Computed values

Crystal & System & Functional & Remark & Adsorption energy (negative if bound) [eV] \\
\hline
amorphous SiO₂ with 4.1 F per nm², with adsorbed CF₂ & not dissociated, surface concentration 0.69E14 cm-2 & ωB97M-V//r2SCAN+rVV10 & not checked against measurements; one small patch, and a learned potential made the glass; the surface is metastable, as it has a lower form; at best metastable, as a reacted form is lower in r2SCAN+rVV10 & -0.31 \\